compound & space group & case & functional & remark & result \\
\hline
Fe4 Hf5 Mn1 & P4/mmm & - & HSE06 & doubtful: the run may have ended in a false, metastable or unconverged electronic or spin state & magnetic moment 0.06 μB/atom \\
TiMo3Te8 & Pmm2 & neutral F interstitial, 24-atom cell & vdW-DF3-opt2 & - & density of states within about 0.4 eV of the Fermi level 0.348 states/eV per atom \\
YNiIn2 & Cmcm & (001) surface, 10.9 Å film & mBEEF & - & work function 4.24 eV \\
Ta5Mn4Rh & P4/mmm & - & HSE12s & - & calculated band gap 0.00 eV \\
Ge2 Nb1 Ti2 & P4/mbm & neutral Va$_\text{Ti}$, 40 atoms per supercell & r2SCAN & - & mean outward shift of the defect site's first shell of neighbours -0.110 Å; largest shift of a host atom 0.217 Å \\
As3 Ga6 N1 P2 & Pm & O$_\text{N}$, on 1 of 4 sublattice sites & r2SCAN & - & calculated gap between filled and empty levels 0.000 eV \\
Mo3 S1 Se7 W1 & Pm & neutral Va$_\text{Mo}$ (site 2 of 3), 24 atoms per supercell & r²SCAN+rVV10 & - & mean outward shift of the defect site's first shell of neighbours 0.025 Å; largest shift of a host atom 0.467 Å \\
CdZnIn4O8 & R3m & - & HSE06 & - & calculated widest gap near the Fermi level 2.071 eV; calculated gap between filled and empty levels 2.071 eV \\
NbPtB & Cmcm & neutral B vacancy, 30-atom cell & HSE06 & - & density of states within about 0.4 eV of the Fermi level 0.339 states/eV per atom \\
Ag1 B1 O2 & I$\bar{4}$2d & - & r2SCAN & - & electron effective mass 0.48 m_e \\
Co1 Cu3 Pt3 & R3m & (11$\bar{2}$0) face, 6.6-Å-thick slab & PBEsol & - & magnetic moment 0.27 μB/atom \\
Cs3 Ga1 P2 & P2$_{1}$/c & Si$_\text{Ga}$ (site 1 of 2), on 1 of 8 sublattice sites & r2SCAN & - & lattice constant a 11.22 Å; lattice constant b 8.754 Å; lattice constant c 19.03 Å; mean distance from the doped site to its 3 nearest neighbours 2.243 Å; change in volume per atom -0.209 % \\
fluorite-type PtSn$_{2}$ & Fm$\bar{3}$m & - & WC & - & density of states within about 0.4 eV of the Fermi level 0.373 states/eV per atom \\
Cu3Au-type TiPt$_{3}$ & - & Pb$_\text{Ti}$, on 1 of 8 sublattice sites & PBEsol & doubtful & density of states within about 0.4 eV of the Fermi level 0.636 states/eV per atom \\
γ-Ti$_{3}$O$_{5}$ & - & Ru$_\text{Ti}$ (site 2 of 2), on 1 of 12 sublattice sites & PBEsol & doubtful & substitution energy 4.87 eV \\
C7 Ta4 V3 & R$\bar{3}$m & - & r²SCAN+SOC & - & density of states within about 0.4 eV of the Fermi level 0.436 states/eV per atom \\